Calculated properties

Q: What does HISS give for Rh_Hf in HZO (HfZrO₄) [Pc, #7] (μ_tot(q = -1) = 0 μB, μ_tot(q = -2) = 1 μB) (remark: this method missed its lab check)?
A: The transition level above valence band (-1/-2) is 4.05 eV and the transition level below conduction band (-1/-2) is 2.45 eV.

Task: estimate the DD-RSH-CAM result for Bi_Mg in Mg₃CdTe₄ [P4̄3m, #215] (ordered alloy) (remark: spin-orbit coupling matters here, and is left out; a charge may not be stable).
Answer: transition level above valence band (+2/+1) 0.25 eV and transition level below conduction band (+2/+1) 3.11 eV

Q: What does DD-RSH-CAM give for Siᵢ in antimonselite (antimony selenide) (remark: a lower state may be missing; this method missed its lab check)?
A: The transition level above valence band (+4/+2) is 0.42 eV, the transition level below conduction band (+4/+2) is 0.95 eV, the transition level above valence band (+2/0) is 1.35 eV and the transition level below conduction band (+2/0) is 0.03 eV.

Q: What does DD-RSH-CAM give for B_P in zinc-blende aluminum phosphide [F4̄3m, #216]?
A: The transition level above valence band (+1/0) is 0.26 eV and the transition level below conduction band (+1/0) is 2.23 eV.

Task: estimate the r2SCAN with HSE06 band edges result for Ir_B in cubic boron arsenide (remark: spin-orbit coupling matters here, and is left out; less sure for a partly filled d or f shell; a charge may not be stable).
Answer: transition level above valence band (+2/+1) 0.15 eV and transition level below conduction band (+2/+1) 1.68 eV

Q: What does DD-r2SCAN give for the Be_Si–Ti_Si complex in 4H-silicon carbide [P6₃mc, #186] (first defect on the hexagonal (h) and second on the cubic (k) Si site, net magnetic moment 1 μB when the charge is -1 and 0 μB when it is -2)?
A: The transition level above valence band (-1/-2) is 1.23 eV and the transition level below conduction band (-1/-2) is 2.27 eV.

Task: estimate the r²SCAN result for Al on Si's site next to C on Si's site in alpha-quartz SiO2 [P3221] (net spin 1 μB at charge 0 and 0 μB at charge -1) (remark: this method missed its lab check).
Answer: transition level above valence band (0/-1) 1.27 eV and transition level below conduction band (0/-1) 5.34 eV

Task: estimate the HISS result for Y_C in carbon (C) [Fd3̄m, #227] (μ_tot(q = +1) = 0 μB, μ_tot(q = 0) = 1 μB) (remark: the spin is unsure; may be a broken-symmetry spin state; this method missed its lab check).
Answer: transition level above valence band (+1/0) 1.62 eV and transition level below conduction band (+1/0) 4.39 eV

Task: estimate the HSE06 result for the Hf_Ga–Hᵢ complex in β-gallium oxide (global-minimum configuration found for each charge state) (remark: the pair may not be bound; not checked against measurements).
Answer: transition level above valence band (+2/0) 3.85 eV, pressure coefficient of the transition level's height above the valence band (+2/0) 2 meV/GPa and pressure coefficient of the transition level's depth below the conduction band (+2/0) 44 meV/GPa

Task: estimate the rev-vdW-DF2 result for substrate-free 1L 2H-MoS₂ with one Nb adatom (remark: such values missed their lab check).
Answer: transition level above valence band (+2/+1) -0.38 eV, transition level below conduction band (+2/+1) 2.10 eV and transition level relative to the vacuum level (+2/+1) -6.54 eV

Q: What does r²SCAN give for the Mg_Ga–V_Ga complex in α-gallium nitride (μ_tot(q = -2) = 2 μB, μ_tot(q = -3) = 1 μB) (remark: the pair isn't bound at some charges; this method missed its lab check)?
A: The transition level above valence band (-2/-3) is 1.69 eV and the transition level below conduction band (-2/-3) is 0.67 eV.

Q: What does DD-RSH-CAM give for interstitial Mo in stibnite Sb2S3 [Pnma] (remark: a lower state may be missing; less sure for a partly filled d or f shell; a charge may not be stable; this method missed its lab check)?
A: The transition level above valence band (-2/-3) is 1.53 eV and the transition level below conduction band (-2/-3) is 0.28 eV.